PBEsol gives the band of the Si-O stretch of O bonded to Hf and Si (mixed with the motion of the slab's own bonds; one mode per cell) at the reacting site after the step HfCl4 → HfCl3* + Cl* on bare α-quartz SiO2(0001), closed by siloxane bridges (1.4 nm² cell) (remark: the product may have lower forms) a bond length averaged over the stretching bonds of 1.620 Å.
rev-vdW-DF2 gives the band of the Si-H stretch of SiH bonded to Ge and two Si (one mode per cell) at the reacting site before the step Cl* + H* → HCl(g) (at two bonded surface atoms (Ge-Cl and Ge-H)) on Si(110) covered with hydrogen except at the reacting site (cell area 1.3 nm²) a bond length averaged over the stretching bonds of 1.505 Å.